Computed values

## α-cristobalite SiO2(101) with 4.9 single silanols per nm², reaction O-Sn(NMe2)3* + H2 → O-SnH(NMe2)2* + HNMe2 (co-reactant's ligand exchange; following O-H* + Sn(NMe2)4 → O-Sn(NMe2)3* + HNMe2; the grafted Sn is bonded to one O of the surface), 1.63 nm² cell
rev-vdW-DF2//r2SCAN+rVV10 results
remark: r2SCAN+rVV10 missed its lab check on barriers
E_act (adsorbed reactants → TS): 0.74 eV
TS energy relative to isolated reactants: 0.64 eV
reverse activation barrier Ea,r with respect to the adsorbed products: 1.20 eV
overall ΔE‡ including the desorption step (greatest rise from any state to any that follows it): 0.74 eV

## β-Si3N4(0001) with 6.0 NH2 and 6.0 NH per nm², etch step (*N)2(*NH)SiF + HF(g) + NH3(g) → (*N)2SiF2···*NH2 + NH3(g) (HF adding across the Si-N back bond (to *NH), with NH3 as the proton's relay), 1.50 nm² cell
RPBE//r2SCAN+rVV10 results
remark: r2SCAN+rVV10 missed its lab check on barriers
ETS − EIS: 1.82 eV
transition state energy with respect to the separated reactants: 1.19 eV
reverse activation barrier relative to an intermediate: 0.98 eV
Ea,overall (largest rise from any state to a later one, incl. desorption): 1.82 eV

## porous organosilicate glass (SiCOH) with two methyl groups to three Si (modelled as Si27C18O45H54), reaction Si-CH3 + CH3OH → Si-OCH3 + CH4 of one molecule with one Si-CH3 bond, at the bond with the lowest transition state found
PBE0-D3(BJ) on r2SCAN+rVV10 geometries results
remark: barely checked against measurements; the glass is a bond-switching model; probably about 0.2 eV too low, to judge by coupled cluster on molecules
barrier height from the molecule's lowest-energy configuration adjacent to the bond: 2.16 eV

## bare GaAs(110), etch step *GaCl + HCl(g) → *GaCl-Cl + H (on 1 As), where Cl is shared with Ga (HCl splitting its H-Cl bond; once the site has reacted with 1 HCl), 1.35 nm² cell
HSE06-D3(BJ)//r2SCAN+rVV10 results
remark: not checked against measurements; a barrierless path may exist; a higher saddle may lie on the way; a lower path may exist; the molecule first splits at other atoms; the saddle covers only a later part of the step
reaction barrier relative to the initial structure of the pathway: 1.13 eV
TS energy relative to isolated reactants: -0.15 eV

## clean GaN(10-10), reaction NH2N(CH3)2(g) → NH2* + N(CH3)2* (dissociative adsorption; NH2 goes to the N atom and N(CH3)2 to the Ga atom) at two top atoms that face each other across a trough (bare Ga and bare N), 1.32 nm² cell
RPBE//r2SCAN+rVV10 results
remark: r2SCAN+rVV10 missed its lab check on barriers
barrier height referenced to the adsorbed state: 2.27 eV
ETS relative to separated reactants: 1.22 eV
reverse activation energy: 1.55 eV

## H-terminated Si(001)-(2×1) except at the reaction site, reaction AsHC(CH3)3* → AsH2* + CH2C(CH3)2(g) (β-hydride elimination; the group's β H atom goes to the As atom that bore the alkyl) at the two atoms of one dimer (Si-AsHC(CH3)3 and Si-H), 2.36 nm² cell
r2SCAN+rVV10 results
remark: not checked against measurements; a lower path may exist; a spin crossing wasn't calculated; a structure isn't fully relaxed; the saddle may be that of another motion
reaction barrier: 2.15 eV
Eb,rev referenced to the adsorbed products: 1.22 eV

## otherwise clean Ge(001)-(2×1) surface, reaction SnH2* → SnH* + H* (decomposition of an adsorbed fragment; the group's H moves to a surface Ge atom that is two bonds from its site) bridging the two atoms of one dimer (Ge and Ge), 2.56 nm² cell
rev-vdW-DF2//r2SCAN+rVV10 results
remark: r2SCAN+rVV10 missed its lab check on barriers
reaction barrier: 0.33 eV
reverse activation energy: 1.37 eV

## hydroxylated anatase TiO2(001), with 4.7 terminal OH per nm², reaction O-H* + AlCl3 → O-AlCl2* + HCl (first ligand exchange), 1.28 nm² cell
r2SCAN+rVV10 results
remark: this method missed its lab check on barriers
barrier height referenced to the adsorbed state: 0.83 eV
ETS relative to separated reactants: -1.40 eV
Ea,rev (from an intermediate): 0.71 eV